triclinic Sc3Hf4Zr4 (P-1, triclinic), neutral vacancy on the hafnium sublattice (next to 6 Hf, 1 Sc and 5 Zr), 44-atom cell, from the pure elements by DFT-HSE06 (remark: doubtful: it includes the strain energy of another functional's geometry) → formation energy 2.23 eV
monoclinic Ba2Bi2O2Te3 (C2/m, monoclinic), neutral tellurium interstitial, 27-atom cell, from the pure elements by rev-vdW-DF2 (remark: doubtful: it includes the strain energy of another functional's geometry) → formation energy 2.09 eV